## strontium hydride bromide (001) (P4/nmm)/ruthenium diantimonide (101) (Pnnm) junction
r²SCAN+rVV10 results
work of separation: 0.277 J/m²
shortest distance across: 3.17 Å
interface dipole: -0.292 eV

## Fm-3m CaF2(110) on F-43m ZnTe(110)
r²SCAN+rVV10 results
work of separation: 0.284 J/m²
shortest distance across: 1.98 Å
interface dipole: -1.01 eV

## aluminum(001)/strontium fluoride (110) (fluorite structure)
r²SCAN+rVV10 results
spacing: 2.30 Å

## titanium carbide (100)/ML hafnium diselenide
r²SCAN+rVV10 with HSE06 band edges results
remark: this method failed a lab check: a barrier's change between two contacts, against spectra
electron barrier: 0.234 eV
hole barrier: 0.902 eV

## junction between magnesium selenide and indium arsenide, (110) orientation, at the in-plane lattice constant of InAs0.75P0.25
HSE06 with spin–orbit coupling results
remark: this method failed a lab check: barrier for electrons
electron barrier from the first layer into the second: -1.20 eV

## tantalum(111) (Im-3m)/zinc selenide (111)A (F-43m) contact, lattice match 2
r²SCAN+rVV10 with HSE06 band edges results
remark: this method failed a lab check: a barrier's change between two metals on one substrate
electron barrier: 0.260 eV
hole barrier: 2.08 eV

## Sr2Nb5O9(001) (P4/mmm)/strontium peroxide (001) (I4/mmm) junction
r²SCAN+rVV10 results
remark: this method failed a lab check: work of separation
work of separation: 3.46 J/m²

## Cmcm BaPdS2(010) on P63/mmc WSe2(0001)
r²SCAN+rVV10 results
work of separation: 0.433 J/m²
shortest distance across: 3.48 Å
interface dipole: -0.590 eV

## LaMg(100) (Pm-3m)/CaMg2Sb2(0001) (P-3m1) junction
r²SCAN+rVV10 results
remark: this method failed a lab check: work of separation
work of separation: 1.32 J/m²

## zinc-blende GeSi (#216)
r2SCAN meta-GGA results
net moment: 0.00 μB per atom

## tungsten mononitride (0001) (P-6m2)/CaMg2Sb2(0001) (P-3m1) contact, lattice match 2
r²SCAN+rVV10 with HSE06 band edges results
remark: this method failed a lab check: a barrier's change between two metals on one substrate
electron barrier: 0.217 eV
hole barrier: 0.958 eV

## gallium/zinc sulfide (110) metal-semiconductor junction
r²SCAN with HSE06 band edges results
remark: this method failed a lab check: a barrier's change between two contacts on one III–V crystal; this method failed a lab check: a barrier's change between two nitrides or other such compounds on Si or Ge
electron barrier: 1.00 eV
hole barrier: 2.36 eV

## carbon(0001) (P63/mmc)/copper(II) sulfide (0001) (P63/mmc) junction
r²SCAN+rVV10 results
shortest distance across: 3.01 Å

## I4/mmm In(001) on I41md TaAs(001), fit 2
r²SCAN+rVV10 results
shortest distance across: 2.90 Å
contact potential: -0.234 eV

## ditantalum nitride (10-10) (P-31m)/cadmium diphosphide (010) (Pna21) contact
r²SCAN+rVV10 with HSE06 band edges results
remark: this method failed a lab check: a barrier's change between two metals on one substrate
electron barrier: 1.36 eV
hole barrier: 0.756 eV

## rubidium fluoride (100) (Fm-3m) with an AlInN2(110) (Pmc21) [wurtzite (10-10)] overlayer, lattice match 2
r²SCAN+rVV10 with HSE06 band edges results
valence offset (film less substrate): 3.76 eV
conduction offset (film less substrate): -1.47 eV

## trinickel phosphide (110) (I-4)/tungsten(110) (Im-3m) junction
r²SCAN+rVV10 results
work of separation: 4.26 J/m²
shortest distance across: 2.37 Å
contact potential: -0.103 eV

## ruthenium aluminide (110)/ML platinum disulfide
r²SCAN+rVV10 results
remark: the sheet didn't stay whole
unrelaxed work of separation: 2.07 J/m²
spacing: 2.22 Å
work function of the contact: 4.86 eV
change of vacuum level on adding the sheet: 0.453 eV

## niobium diarsenide (20-1) (C2/m)/terbium arsenide (100) (Fm-3m) junction
r²SCAN+rVV10 results
work of separation: 1.09 J/m²
shortest distance across: 2.53 Å
contact potential: 1.27 eV

## indium phosphide (100) (F-43m) with a calcium magnesium nitride (0001) (P-3m1) overlayer
r²SCAN+rVV10 with HSE06 band edges results
valence offset (film less substrate): -0.215 eV
conduction offset (film less substrate): 1.71 eV

## zinc oxide ZnO (#216)
r²SCAN+rVV10 results
work of adhesion to Ag(111) by r2SCAN+rVV10: 1.13 J/m²
energy of the interface with Ag(111) by r2SCAN+rVV10: 1.40 J/m²
wetting ratio with Ag(111) by r2SCAN+rVV10: 0.48

## bilayer NbOCl2
r²SCAN+rVV10 results
remark: this method failed a lab check: normal stiffness
normal stiffness: 40.5 GPa/nm

## calcium chromate (110) (I41/amd)/Cu2HgSiS4(110) (Pmn21) junction
r²SCAN+rVV10 results
work of separation: 0.440 J/m²
shortest distance across: 2.05 Å
interface dipole: 0.251 eV

## Pn-3m SiC2N4(110) on Imma Ca3GeO(001)
r²SCAN+rVV10 with HSE06 band edges results
valence offset (film less substrate): -3.12 eV
conduction offset (film less substrate): 1.83 eV

## europium disilicide/germanium(111) metal-semiconductor junction
r²SCAN with HSE06 band edges results
electron barrier: 0.679 eV
hole barrier: -0.0262 eV

## 2D heterostructure tungsten disulfide/molybdenum ditelluride
HSE06 with r²SCAN's spin-orbit shift results
computed lower sheet's gap: 1.37 eV
computed upper sheet's gap: 2.04 eV

## Cu3Au(111)/ML platinum ditelluride
r²SCAN+rVV10 with HSE06 band edges results
remark: this method failed a lab check: a barrier's change between two contacts, against spectra
electron barrier: 0.776 eV
hole barrier: -0.125 eV

## amorphous alumina–BeGa interface
r2SCAN meta-GGA results
remark: a learned potential made the glass; this method failed a lab check: effective work function on HfO₂
effective work function: 3.76 eV

## Cu2SiSe3(010) (Cc)/barium metaniobate (010) (C2221) junction
r²SCAN+rVV10 results
work of separation: 0.893 J/m²
shortest distance across: 1.66 Å
interface dipole: 1.27 eV

## bismuth oxyfluoride (001) (P4/nmm) with a silicon(110) (Fd-3m) overlayer, lattice match 2
r²SCAN+rVV10 with HSE06 band edges results
valence offset (film less substrate): 3.52 eV
conduction offset (film less substrate): 0.437 eV

## neodymium oxytelluride (101) (I4/mmm)/calcium sulfate (001) (Cmcm) junction, lattice match 3
r²SCAN+rVV10 results
work of separation: 0.467 J/m²
shortest distance across: 2.20 Å
interface dipole: -0.833 eV

## amorphous Al0.8Sc0.2O1.29N0.14 on a gallium nitride substrate
r2SCAN meta-GGA results
remark: a learned potential made the glass
insulator density: 3.10 g/cm³
insulator's optical permittivity: 3.16